First-principles data

formula & system & theory & remark & spacing of the (q/q−1) and (q+1/q) charge transition levels, U_eff = ε(q/q−1) − ε(q+1/q), at q = -1 [eV] \\
\hline
interstitial O near the SiO$_2$/Si$_{0.5}$Ge$_{0.5}$(001) interface, with the Si$_{0.5}$Ge$_{0.5}$ strained to Si & 0.8 Å into the Si0.5Ge0.5 from interface 2, bonded to 2 Si at charge 0, bonded to 2 Si at charge -2 & TASK & one site in one model; the defect moves or rebonds away from this site; not converged with the cell's size; its depth differs with its charge; the same calculation in HSE06 missed its lab check & -2.39 \\